Simulation summary

Calculations on the conversion of adsorbed Al(CH3)2 and adsorbed NiCl2 into adsorbed Al(CH3)2Cl and adsorbed NiCl on Al-terminated Ni2Al3(10-11) with rev-vdW-DF2 (remark: the saddle is only one stage's, and another may be higher; DFT didn't follow the whole path) yield a Ni-Cl separation at the saddle point for the dissociating bond of 3.22 angstrom, an Al-Cl bond length in the transition state (forming bond) of 2.40 angstrom, a rigid-slab imaginary frequency at the first-order saddle point, given as a positive number of 21 cm-1, a total net Bader charge of the adsorbed species in the TS geometry of -3.18 e and a zero-point vibrational energy correction to the forward reaction barrier of 0.00 eV.